Simulation summary

With GGA-PBEsol, we obtain for Ru2Ni2Ti2ZrHf [P-4m2, #115] an elastic stiffness coefficient c33 of 216.5 GPa, an elastic stiffness coefficient c44 of 60.11 GPa, a Poisson's ratio (Hill) of 0.397, a polycrystalline longitudinal sound velocity of 5.059 km s⁻¹, a speed of sound (shear waves, polycrystal) of 2.089 km s⁻¹ and an elastic-constant Debye temperature TD of 285.1 K.
Calculations on BiZnCaSb [I4/mmm, #139] (at the lattice parameters of SrZnBiSb) with r²SCAN yield an average nearest-neighbor distance of 3.071 Å and an average Ca-site bond length (12 nearest neighbors) of 3.587 Å.
With MACE-MPA-0 (machine-learned potential), we obtain for NiAuP [P4/nmm, #129] a lowest zone-centre optic mode frequency (negative when imaginary) of 39.86 cm^-1.
With GGA-PBEsol, we obtain for Au3Ba2YO6 [P4/mmm, #123] (at the lattice parameters of YBa2Cu3O6) (remark: doubtful) a near-Fermi-level density of states (DOS, window half-width ≈ 0.4 eV) of 0.171 states/eV per atom.
Calculations on MnRuGe [P63/mmc] with DFT-LDA yield a mean atomic volume of 12.8 Å3/atom.
With GGA-PBEsol, we obtain for Ti5VAg8 [Cmmm] (+1.2% biaxial strain in the (001) plane) (remark: not the ground state) a unit cell dimension a of 4.688 Å, a length of lattice vector b of 21.52 Å, a c-axis lattice parameter of 4.598 Å, a crystallographic density Dx of 8.255 g/cc, an average nearest-neighbor distance of 2.752 Å and a shortest Ti–neighbor distance in the first coordination shell of 2.737 Å.
Calculations on WPt6Sn [P4/mmm] with MACE-MPA-0 (machine-learned potential) yield an elastic stiffness coefficient c44 of 42.15 GPa, a Poisson's ratio (Hill) of 0.386, a polycrystalline longitudinal sound velocity of 3.882 km s⁻¹, a speed of sound (shear waves, polycrystal) of 1.672 km s⁻¹ and an elastic-constant Debye temperature TD of 221.7 K.
Calculations on MgHg2Te3 [P-3m1] with SCAN+rVV10 yield a heat of formation of -0.27 eV/atom.